- adsorbate-free W (110) facet, surface W atom (bonded to 10 W, and to F of the adsorbate; level with the adsorbate-free surface's top heavy atom) beside intact adsorbed hexafluoroacetylacetone (enol), coverage 0.88 per nm²: RPBE ΔSCF on r²SCAN+rVV10 geometries (remark: its lab check passed, but had no case like this) W 4f7/2 BE (vs. E_F, one-point calibration to experiment) 31.25 eV, E_B(W 4f7/2) − E_B(substrate W 4f7/2) -0.14 eV